Simulation summary

r2SCAN+rVV10 predicts that a 2-atom Ti cluster on monolayer h-BN (lowest form found, unreacted with the surface) (remark: this method missed its lab check) has a binding energy per atom relative to isolated adatoms (positive = bound) of 0.60 eV, a detachment energy of one atom to an isolated adatom of 1.21 eV, an excess energy per atom relative to the bulk metal of 3.44 eV and a cluster binding energy per atom with respect to atoms in vacuum (> 0 if bound) of 1.43 eV.
PBEsol predicts that Si in Fd-3m (under a constant hydrostatic pressure of 8 GPa, in tension along [100], other stresses relaxed, stress and strain counted from the hydrostatic state) has a σ_true at 1% tensile strain of 1.27 GPa, a σ_true at 2.5% tensile strain of 3.24 GPa, a σ_true at 5% tensile strain of 6.74 GPa, a σ_true at 7.5% tensile strain of 10.4 GPa, a σ_true at 10% tensile strain of 14.1 GPa and a σ_true at 12.5% tensile strain of 17.8 GPa.
r2SCAN + Landauer transport gives the asymmetric 40.5° grain boundary (5 -14 3)/(-5 -13 6) (Σ23) in CsCl-type IrAl (remark: this method missed its lab check on pure metals' clean boundaries; a form of nearly equal energy has another resistance; may not be converged) an area-specific resistance of 7.69 fΩ m², an average reflection probability R for electrons incident from the (5 -14 3) grain of 70.5 %, an average reflection probability R for electrons incident from the (-5 -13 6) grain of 70.8 % and a Landauer conductance per unit cross-sectional area of 0.09194 ×10¹⁵ S/m².
B2GP-PLYP-D3(BJ)//ωB97X-D3(BJ) predicts that the gas-phase dissociation ZnMe(NiPr2) → ZnMe + NiPr2 (remark: not checked against measurements) has a bond strength (BDE, 0 K) of 3.14 eV.
optB88-vdW//r2SCAN+rVV10 gives the reaction [C4H7O2]* + Ru(tmm)(CO)3 → [C4H7O2]Ru(tmm)(CO)2* + CO (Ru(tmm)(CO)3 = tricarbonyl(trimethylenemethane)ruthenium) at a full inhibitor layer of butanoic acid (bound by nPrCOOH + NH2* → C4H7O2* + NH3; 4.3 per nm²) on a-Si3N4 with 4.3 NH2/nm² and 4.3 NH/nm² (1.16 nm² cell) (remark: not checked against measurements; its edge-sharing tetrahedra may be unusually reactive; one patch of a glass that a learned potential made; the slab has a lower form) a transition-state energy relative to the separated reactants of 1.50 eV, an activation energy from the adsorbed state of 2.27 eV, a ΔE, separated reactants → adsorbed products of 1.47 eV and a reaction energy from the separated reactants to the separated products of 1.33 eV.
a collision-limit estimate on r2SCAN-D4//PBE0-D3(BJ) predicts that the gas-phase reaction TaCl4(NiPr2) → TaCl4 + NiPr2 (remark: not checked against measurements) has an upper-bound log10 k(p→∞) at 200 °C, with k in s⁻¹ of -11.8, an upper-bound log10 k(p→∞) at 300 °C, with k in s⁻¹ of -6.2 and an upper-bound log10 k(p→∞) at 400 °C, with k in s⁻¹ of -2.4.
PBEsol on rescaled r2SCAN geometries gives the bound Cl–vacancy pair, with the vacancy on the Mo site, in Mo3Al in Pm-3n (Cl next to 3 Al and 6 Mo, including the vacancy's formation, Cl taken from Cl2 gas, removed Mo referred to the pure element) (remark: not checked against measurements) a heat of solution without zero-point correction of 3.46 eV and a solution energy with zero-point vibrational energy (ZPVE) evaluated at the r2SCAN level of 3.49 eV.
scalar-relativistic r2SCAN predicts that the isolated neutral Ga–W diatomic system (lowest electronic state found, spin-unrestricted) has a net number of unpaired electrons at 0.35 Å of 1, a net number of unpaired electrons at 0.4 Å of 1, a net number of unpaired electrons at 0.45 Å of 1, a net number of unpaired electrons at 0.5 Å of 1, a net number of unpaired electrons at 0.6 Å of 1 and a net number of unpaired electrons at 0.7 Å of 1.
dielectric-dependent range-separated hybrid r2SCAN gives a vacancy of Hf beside a vacancy of S in free-standing monolayer 1T-HfS2 (remark: one charge is never the lowest in HSE06 (negative U); such values missed their lab check) a (−/0) defect level above the top of the valence band of 2.25 eV, a (−/0) defect level below the bottom of the conduction band of 0.80 eV, a CTL (0/-1) w.r.t. vacuum of -5.24 eV, a (2−/−) defect level above the top of the valence band of 1.73 eV, a (2−/−) defect level below the bottom of the conduction band of 1.32 eV and a CTL (-1/-2) w.r.t. vacuum of -5.76 eV.
harmonic transition-state theory on r2SCAN+rVV10//rev-vdW-DF2 gives the CH3C(CH)CH2 + O → CH2C(CH)CH2 + OH reaction with all species adsorbed on Ru(10-15) (remark: the same calculation in rev-vdW-DF2 missed its lab check on barriers) a lg(k_f/s⁻¹) at 200 °C, site-normalised, unit coverages of -2.1, a lg(k_f/s⁻¹) at 300 °C, site-normalised, unit coverages of 0.4, a lg(k_f/s⁻¹) at 400 °C, site-normalised, unit coverages of 2.2 and a base-10 logarithm of the per-site reverse rate constant in s⁻¹ at 300 °C and unit coverages of -2.5.
r2SCAN-D4//ωB97X-D3(BJ) predicts that gaseous BH3(OMe2) (name: (dimethyl ether)trihydridoboron) (remark: not checked against measurements; the ion is at best metastable) has a VDE of the anionic complex of weakly interacting fragments of 0.52 eV.
RPBE//r2SCAN+rVV10 predicts that the reaction Zr* + 4 F* + 4 HCl(g) → Zr vacancy + ZrCl4(g) + 4 HF(g) at a top Zr atom (originally bonded to 6 F) on β-ZrF4(100) surface (1.54 nm² cell) (remark: r2SCAN+rVV10 missed its lab check on which materials etch) has an energy of the overall reaction per atom removed of 1.62 eV.